BNO4(1 0 1) surface (P2_1/c, monoclinic) by r²SCAN+rVV10 (remark: perhaps lowered by a distortion) -> surface energy σ 0.9 J m-2
HfCrSn2 (P4/nmm, tetragonal) by DFT-r2SCAN -> net spin moment 0.0 μ_B/atom
LiAlH4 (P21212) by DFT-r2SCAN -> ρ_calc 1.27 g/cm³, signed distance to the hull of all other phases (positive above) 24 meV/atom, cohesive energy per atom 2.62 eV per atom [measured: LiAlH4 (P21/c): density 0.92 g/cm³, cohesive energy 1472.7 kJ/mol (298 K)]
LiPN2 (P4_12_12, tetragonal) by AFQMC on cohesion (against r²SCAN) -> AFQMC correction to E_coh 0.05 eV per atom
CsRaAs (F-43m) by DFT-r2SCAN -> ρ_calc 5.13 g/cm³, signed distance to the hull of all other phases (positive above) 116 meV/atom, cohesive energy per atom 2.45 eV per atom
TiTaMn6 (Fm-3m, cubic) by DFT-r2SCAN -> ρ_calc 7.99 g/cm³, signed distance to the hull of all other phases (positive above) 92 meV/atom, cohesive energy per atom 3.99 eV per atom, Fermi-level density of states 0.66 per eV per atom
LiFe2AlSi2 (P4mm, tetragonal), double counting: fixed, bands: r2scan, kelvin: 600 by r²SCAN+DMFT at 600 K with a fixed double counting, paramagnetic -> calculated paramagnetic-phase band gap from dynamical mean-field theory 0.0 eV
Mg5ZnTi4V2N12 (C2/m, monoclinic) by DFT-r2SCAN -> shear modulus 144 GPa, Young's modulus (Y) 345 GPa
ZrNb2N2 (P63/mmc), (20-21) surface by DFT-PBEsol -> work function φ 3.7 eV
CaAlO2 (P-1, triclinic) by DFT-r2SCAN -> formation energy from the elements -2.9 eV per atom
YRuVO6 (P-1, triclinic) by DFT-r2SCAN -> ρ_calc 5.45 g/cm³, signed distance to the hull of all other phases (positive above) 59 meV/atom, cohesive energy per atom 6.11 eV per atom, Fermi-level density of states 0.15 per eV per atom
La5Cr5O14(2 5 1) surface (C2/c, monoclinic) by r²SCAN+U -> surface energy σ 1.4 J m-2
Mn6C2N (I4_1/amd, tetragonal) by r²SCAN+rVV10 -> current spin polarization along the optimal direction 21 %
LaInS2 (I4_1/amd, tetragonal) by optB86b-vdW -> ρ_calc 4.81 g/cm³, signed distance to the hull of all other phases (positive above) 146 meV/atom
NaMg5Ni2O8 (Immm, orthorhombic) by r²SCAN+U -> formation energy from the elements -2.4 eV per atom
FeRhO3 (R-3) by r²SCAN+U -> calculated smallest direct band-gap energy E_g,dir 1.26 eV
Cs4TiO4 (P-42_1c, tetragonal) by r²SCAN+U -> formation energy from the elements -2.2 eV per atom
Cs5KAsI3 (Pmc21), no spin by DFT-r2SCAN -> formation energy from the elements -1.2 eV per atom
KNaHgGe (P21/m), (100) surface by r²SCAN+rVV10 -> work function φ 1.9 eV
Ti2MnFe3 (R-3m, rhombohedral), double counting: fixed, kelvin: 600 by r²SCAN+DMFT at 600 K with a fixed double counting -> magnetic-ion share of the DMFT DOS at the gap edge where that share is smaller (0 if gapless or if a wide band sets the gap) 0.00 %
GeReO4 (C2/m, monoclinic) by DFT-r2SCAN -> ρ_calc 8.83 g/cm³, signed distance to the hull of all other phases (positive above) 64 meV/atom, cohesive energy per atom 5.46 eV per atom
Y3TiPd12 (Im-3m), (211) surface by DFT-r2SCAN -> surface energy σ 1.7 J m-2
Pr2B4O8ICl (P1, triclinic) by r²SCAN+rVV10 (remark: 4f moments left out) -> net spin moment 0.0 μ_B/atom
CuMg2GaS4 (I-42m) by DFT-r2SCAN -> net spin moment 0.0 μ_B/atom
Li2MnRh2O5 (P3m1, trigonal) by r²SCAN+U -> stabilisation energy of the lowest-energy order found (collinear or non-collinear) with respect to the candidate's own magnetic order 18.3 meV per magnetic atom, energy lowering due to spin noncollinearity with the structure frozen 27.5 meV per magnetic atom, spin-spin angle θ_ij of the nearest noncollinear pair 120 °, energy gain of noncollinear order over the lowest collinear state 18.3 meV per magnetic atom, energy lowering from the most stable planar or collinear to a non-coplanar spin structure 0.0 meV per magnetic atom, E_FM − E_min (minimum over collinear and non-collinear orders) 222 meV per magnetic atom
Mn5GaN2(1 3 0) surface (Cmcm, orthorhombic) by DFT-r2SCAN -> surface energy σ 1.1 J m-2
GaNbWO6 (P-1) by DFT-r2SCAN -> ρ_calc 7.50 g/cm³, signed distance to the hull of all other phases (positive above) 33 meV/atom, cohesive energy per atom 6.19 eV per atom
Ga2O (P-3m1) by DFT-r2SCAN -> ρ_calc 5.46 g/cm³, signed distance to the hull of all other phases (positive above) 541 meV/atom, cohesive energy per atom 3.48 eV per atom, Fermi-level density of states 0.16 per eV per atom [measured: Ga2O (phase not stated): density 4.77 g/cm³]
Cu2P4S11 (C2) by DFT-r2SCAN -> net spin moment 0.0 μ_B/atom
V2O5 (Pnma, orthorhombic) by r²SCAN+rVV10 -> formation energy from the elements -2.5 eV per atom [measured: V2O5 (orthorhombic, Pmmn): formation enthalpy -1551 kJ/mol (298 K)]
YGaO2 (P21/m) by DFT-r2SCAN -> ρ_calc 5.50 g/cm³, signed distance to the hull of all other phases (positive above) 65 meV/atom, cohesive energy per atom 5.97 eV per atom, Fermi-level density of states 0.06 per eV per atom
CuNiRu2O6 (P-1, triclinic) by r²SCAN+U -> maximum local magnetic moment 1.69 μ_B, saturation magnetization 0.11 T